According to DFT (r2SCAN), the Ti-W-Zn compound Ti3WZn2 [#123] has a formation energy of -0.17 eV/atom.

At the DFT (r2SCAN) level, CoFe2Se4 (cobalt iron selenide) [#8] shows a formation energy of -0.31 eV/atom.

At the DFT (r2SCAN) level, BaMoCoP2 (barium molybdenum cobalt phosphide) [#119] shows a formation energy of -0.80 eV/atom.

According to r2SCAN+rVV10, C10H11NO2S [#2] has a formation energy of -0.18 eV/atom.